With r2SCAN+rVV10, we obtain for the Mn_n cluster (n = 5) adsorbed on a 1T-phase HfS2 monolayer (most favorable stacked or standing-up configuration) a shortest intracluster Mn–Mn distance of 2.62 Å, a shortest distance to a surface S atom of 2.34 Å, a cluster net charge from Bader analysis of 2.88 e, a net spin magnetization of the cluster by Hirshfeld partitioning of 3.9 Bohr magnetons and a metal–support adhesion energy of the whole cluster, with the free cluster held in its adsorbed shape (positive if bound) of 6.57 eV.